{"formula": "RuPt3", "sg": "P4/mmm", "xc": "r2SCAN", "mass density [g/cm^3]": 19.22, "energy above the convex hull of competing phases [meV/atom]": 3, "cohesive energy of the solid [eV per atom]": 5.85, "N(EF) [per eV per atom]": 1.19}
{"formula": "Ca2In2SeS4", "sg": "P-3m1", "xc": "r²SCAN+rVV10", "mass density [g/cm^3]": 3.73, "energy above the convex hull of competing phases [meV/atom]": 59, "cohesive energy of the solid [eV per atom]": 4.20}
{"formula": "Ac6NpO12", "sg": "R-3", "xc": "r2SCAN", "mass density [g/cm^3]": 8.58, "energy above the convex hull of competing phases [meV/atom]": -67, "cohesive energy of the solid [eV per atom]": 6.75}
{"formula": "Gd2W4O15", "sg": "P21/c", "xc": "r²SCAN+U+rVV10", "mass density [g/cm^3]": 6.40, "energy above the convex hull of competing phases [meV/atom]": 56}
{"formula": "ZrTaN", "sg": "P4/nmm", "xc": "PBEsol", "mass density [g/cm^3]": 11.18, "energy above the convex hull of competing phases [meV/atom]": 32, "N(EF) [per eV per atom]": 0.50}
{"formula": "CsV3O8", "sg": "P21/m", "xc": "r²SCAN+rVV10", "mass density [g/cm^3]": 4.03, "energy above the convex hull of competing phases [meV/atom]": -21, "cohesive energy of the solid [eV per atom]": 5.78}
{"formula": "Hf6RuSb2", "sg": "P-62m", "xc": "r2SCAN", "mass density [g/cm^3]": 12.45, "energy above the convex hull of competing phases [meV/atom]": 15, "cohesive energy of the solid [eV per atom]": 6.05, "N(EF) [per eV per atom]": 0.64}
{"formula": "CsSmTe2", "sg": "P63/mmc", "xc": "r²SCAN+rVV10", "mass density [g/cm^3]": 5.55, "energy above the convex hull of competing phases [meV/atom]": -85}
{"formula": "Ba2ZnSe3", "sg": "Pnma", "xc": "r²SCAN+rVV10", "mass density [g/cm^3]": 5.42, "energy above the convex hull of competing phases [meV/atom]": -17, "cohesive energy of the solid [eV per atom]": 4.26}
{"formula": "C14 TiMn2", "xc": "r2SCAN", "mass density [g/cm^3]": 6.16, "energy above the convex hull of competing phases [meV/atom]": -46, "cohesive energy of the solid [eV per atom]": 3.85, "N(EF) [per eV per atom]": 0.56}
{"formula": "Fe13Ge2", "sg": "P-1", "xc": "r2SCAN", "mass density [g/cm^3]": 8.07, "energy above the convex hull of competing phases [meV/atom]": 11, "cohesive energy of the solid [eV per atom]": 4.61, "N(EF) [per eV per atom]": 0.51}
{"formula": "ZnMoO4", "sg": "P2/c", "expt.": "ZnMoO4 (P-1): density 4.34 g/cm³", "xc": "r2SCAN", "mass density [g/cm^3]": 5.72, "energy above the convex hull of competing phases [meV/atom]": -26, "cohesive energy of the solid [eV per atom]": 5.06}
{"formula": "Ba6BiP3", "sg": "P21/m", "xc": "r²SCAN+rVV10", "mass density [g/cm^3]": 4.66, "energy above the convex hull of competing phases [meV/atom]": 18, "cohesive energy of the solid [eV per atom]": 3.88}
{"formula": "Ni3S2", "sg": "R32", "expt.": "density 5.87 g/cm³ (heazlewoodite, calculated from X-ray cell), cohesive energy 4.3 eV per atom", "xc": "r2SCAN", "mass density [g/cm^3]": 6.07, "energy above the convex hull of competing phases [meV/atom]": -37, "cohesive energy of the solid [eV per atom]": 4.38, "N(EF) [per eV per atom]": 0.41}
{"formula": "face-centered cubic Ni", "expt.": "density 8.9 g/cm³ (fcc, 298 K), cohesive energy 4.454 eV per atom", "xc": "r2SCAN", "mass density [g/cm^3]": 9.26, "energy above the convex hull of competing phases [meV/atom]": 0, "cohesive energy of the solid [eV per atom]": 4.65, "N(EF) [per eV per atom]": 1.18}
{"formula": "Zr5GeSb3", "sg": "P63/mcm", "xc": "r2SCAN", "mass density [g/cm^3]": 7.78, "energy above the convex hull of competing phases [meV/atom]": -21, "cohesive energy of the solid [eV per atom]": 5.33, "N(EF) [per eV per atom]": 0.49}
{"formula": "Fe5Nb(PO4)6", "sg": "R3", "xc": "r²SCAN+U", "mass density [g/cm^3]": 3.52, "energy above the convex hull of competing phases [meV/atom]": 26}
{"formula": "Zr2CO", "sg": "R-3m", "xc": "r2SCAN", "mass density [g/cm^3]": 6.90, "energy above the convex hull of competing phases [meV/atom]": 27, "cohesive energy of the solid [eV per atom]": 7.43, "N(EF) [per eV per atom]": 0.26}
{"formula": "CuZn2AlS4", "sg": "I-4", "xc": "r2SCAN", "mass density [g/cm^3]": 3.83, "cohesive energy of the solid [eV per atom]": 3.75}
{"formula": "Co2AlSi2", "sg": "P-3m1", "xc": "r2SCAN", "mass density [g/cm^3]": 5.54, "energy above the convex hull of competing phases [meV/atom]": 31, "N(EF) [per eV per atom]": 0.28}
{"formula": "HfZrTi2As2", "sg": "I4mm", "xc": "r2SCAN", "mass density [g/cm^3]": 8.16, "energy above the convex hull of competing phases [meV/atom]": 4, "cohesive energy of the solid [eV per atom]": 5.57, "N(EF) [per eV per atom]": 0.45}
{"formula": "SrGaTaO5", "sg": "C2/c", "xc": "r2SCAN", "mass density [g/cm^3]": 6.36, "energy above the convex hull of competing phases [meV/atom]": -5, "cohesive energy of the solid [eV per atom]": 6.30}
{"formula": "NiO", "sg": "Fm-3m", "expt.": "density 6.8 g/cm³ (NaCl type, pycnometry), cohesive energy 4.8 eV per atom", "xc": "r²SCAN+rVV10", "mass density [g/cm^3]": 6.94, "energy above the convex hull of competing phases [meV/atom]": -63, "cohesive energy of the solid [eV per atom]": 5.09}
{"formula": "Ga3AlN4", "sg": "Pmn21", "xc": "r2SCAN", "mass density [g/cm^3]": 5.45, "energy above the convex hull of competing phases [meV/atom]": 2, "cohesive energy of the solid [eV per atom]": 4.80}